Simulation summary

## second TS of F⁻-induced Hf–O bond scission in aqueous Hf(OH)3-OHf(OH)3 (a molecular model of HfO2), 3 further explicit waters, etchant at 1 mol/L, a path on which the metal first binds the new group; at this point: Hf-O breaks
ωB97M-V/SMD//B3LYP-D4 results
Hf-O WBO (bond to leaving group): 0.07
partial charge on the central Hf from IAO population analysis: 1.76 e
IAO charge on the leaving O: -0.88 e

## a free-standing (-111) film of 6 cation layers cut from monoclinic (P21/c) HfO2, bare, doped with 2 Dy for Hf and 1 O vacancy per 44 Å² cell, dopants in the outermost cation layer
r²SCAN+rVV10 results
remark: not checked against measurements
⟨ECoN⟩ of Dy: 5.45
average Dy–ligand distance in the first coordination shell: 2.250 angstrom
average Bader charge on the dysprosium atoms: 2.11 e
minimum Dy–Dy separation: 3.48 angstrom
smallest separation between dysprosium and a vacant oxygen site: 2.12 angstrom
change in bond vectors far from the dopant atoms (mean): 0.01 angstrom

## Si(100)-(2×1), with one H on each dimer atom, reaction Si-H* + MoO2Br2 → Si-Br* + MoHO2Br, 1.18 nm² cell
HSE06-D3(BJ)//r²SCAN+rVV10 results
remark: r2SCAN+rVV10 missed its lab check on barriers
barrier height measured from the adsorbed state: 0.98 eV
TS energy relative to separated reactants: 0.26 eV

## gas-phase reaction SiI3OCH(CH2N(CH3)2)(CH3) → CH3N(CH3)CH2CHCH2 + SiI3OH
transition-state theory on PBE0-D3(BJ) with Lindemann falloff results
remark: the same calculation in ωB97M-V missed its lab check on main-group rates
log10 of the rate constant in s⁻¹ at 300 °C in 100 Pa of N2: -5.7

## F⁻ attack on SiF3-CH2SiH3 (a cluster representing SiC or SiCO) with Si–C cleavage in water, 3 further explicit waters, etchant at 1 mol/L, associative path
ωB97M-V/C-PCM//B3LYP-D4 results
remark: this method missed its lab check; no saddle was found, so a constrained structure stands in for it; in ωB97M-V/SMD it lies below a neighboring minimum, so is no barrier from that side
ΔG‡(TS1) vs. separated reactants (Si–F formation, 25 °C): 37.9 kJ/mol

## clean (-111) face of HfO2 in the monoclinic phase, surface Hf atom (bonded to 6 O, and to Cl of the adsorbate; 1.2 Å below the adsorbate-free surface's top heavy atom; one of 5 alike) beside reacted Si2Cl6 (split into Cl4Si2 (on Hf and O) and 2 × Cl (on Hf)), coverage 0.76 per nm²
r²SCAN ΔSCF on r²SCAN+rVV10 geometries results
remark: its lab check passed, but had no case like this; other products may be lower; less sure for a transition metal in a compound
binding energy offset of the hafnium 4f7/2 photoemission peak from the substrate's own peak: 0.14 eV
Hf 4f7/2 BE shift from the substrate line (initial-state part only): 0.08 eV
final-state contribution to the Hf 4f7/2 core-level shift relative to the substrate peak: 0.06 eV

## aqueous cleavage of the Si-O bond of Si(OSiH3)(OH)2-OSiH3 (a cluster model of SiO2) by water (helped by NH4⁺), 3 further explicit waters, etchant at 1 mol/L, associative path
PBE0-D3(BJ)/SMD//B3LYP-D4 results
remark: this method missed its lab check; in ωB97M-V/SMD it lies below a neighboring minimum, so is no barrier from that side
ΔG‡(TS1) vs. separated reactants (Si–O formation, 25 °C): 67.8 kJ/mol
ΔG(TS3, H transfer) vs. separated reactants at 25 °C: 78.3 kJ/mol

## amorphous InGaZnO4, O atom (bonded to 2 In and 2 Zn at 1.87 to 2.30 Å), defect-free, quenched sample 8
LAK on r²SCAN geometries results
remark: such values missed their lab check; a learned potential made the glass
electric quadrupole coupling constant C_Q of the O-17 nucleus: -2.38 MHz

## gaseous HfS, name: hafnium monosulfide
CCSD(T)//ωB97X-D3(BJ) results
remark: not checked against measurements
vertical ionization energy: 7.62 eV
adiabatic ionization energy: 7.63 eV

## TaSi2 (tantalum disilicide) [P6222], Ge diffusing by the vacancy mechanism, on Si's site, paired with a vacancy of Si, rich limits set by the pure elements or spontaneous vacancies, ignoring other compounds
r²SCAN results
remark: this method missed its lab check; diffusion in real samples may be far faster
activation energy of diffusion with equilibrium vacancies, Ta-rich: 1.98 eV
activation energy of diffusion with equilibrium vacancies, Si-rich: 2.66 eV

## splitting of chemisorbed TaF4 into adsorbed TaF3 and a fluorine adatom on Al-terminated Al3Ta(110)
r²SCAN+rVV10//rev-vdW-DF2 results
remark: the same calculation in rev-vdW-DF2 missed its lab check
E_a from the adsorbed reactant: 0.60 eV

## Ru (ruthenium) [P63/mmc], I on a lattice site
r²SCAN results
relaxation volume V_rel calculated with a supercell of 216 lattice sites: 7.7 Å³
shortest defect–Ru distance: 2.72 angstrom
Bader net charge of the iodine atom forming the defect: 0.02 e

## the reaction NH* + O* → OH* + N* on Rh(111)
harmonic transition-state theory on rev-vdW-DF2 results
remark: this method missed its lab check on barriers
log10 of the forward rate constant in s⁻¹ at 200 °C, per site at unit coverages: -2.0
log10 of the forward rate constant in s⁻¹ at 300 °C, per site at unit coverages: 0.7
log10 of the forward rate constant in s⁻¹ at 400 °C, per site at unit coverages: 2.6
log10 of the reverse rate coefficient in s⁻¹ per surface site at 300 °C, for unit coverages of the reacting species: 3.3

## Sc-doped rocksalt AlN with 20.8% of the cation sites substituted, stress-free, one quasi-random Al38Sc10N48 cell
HSE06 on r²SCAN+rVV10 geometries results
remark: not checked against measurements
VBM position with the wurtzite VBM as zero, anion-aligned: 1.10 eV
CBO with respect to the wurtzite phase (anion-aligned, positive if higher than in wurtzite): -0.75 eV

## gaseous MgF, name: magnesium monofluoride
binary-encounter-Bethe (BEB) theory on Hartree-Fock orbitals with an ωB97M-V threshold results
remark: not checked against measurements
electron-impact TICS at 50 eV: 3.76 Å²
electron-impact TICS at 70 eV: 3.82 Å²
electron-impact TICS at 100 eV: 3.65 Å²
electron-impact TICS at 200 eV: 2.91 Å²
electron-impact TICS at 500 eV: 1.75 Å²
electron-impact TICS at 1000 eV: 1.08 Å²

## amorphous oxide with a metal composition of In:Ga:Zn = 2:1:2, O atom (bonded to 3 In; 2.96 Å from the defect) at an O vacancy holding two H (charge 0; as two H on metals; the missing O was bonded to 2 In, 1 Ga and 1 Zn; nearest metals Zn at 1.9 Å, In at 2.2 Å, Ga at 2.3 Å, In at 2.6 Å and Zn at 3.1 Å)
HSE06 on r²SCAN geometries results
remark: such values missed their lab check; a learned potential made the glass; includes a lasting rearrangement of the glass
electric quadrupole coupling constant C_Q of the O-17 nucleus: 6.01 MHz